We ran LAK ΔSCF on r²SCAN geometries on an O atom (of a hydroxyl; neighbours Zn at 2.01 Å (which has 3 O), Ga at 2.03 Å (4 O), Zn at 2.07 Å (4 O); H at 1.015 Å; 1.01 Å from the defect) at interstitial H (charge -1; as a hydroxyl; nearest metals Zn at 2.4 Å, Zn at 2.5 Å, Ga at 2.6 Å, Zn at 2.7 Å and Ga at 2.9 Å) in amorphous Ga-Zn oxide (Ga:Zn = 1:1) (remark: a learned potential made the glass; metals trap two of the electrons; without the cell's charged background, about 0.2 eV higher per unit of positive charge) and found that its XPS chemical shift ΔEb of the O 1s level relative to its mean in the defect-free film is 0.59 eV.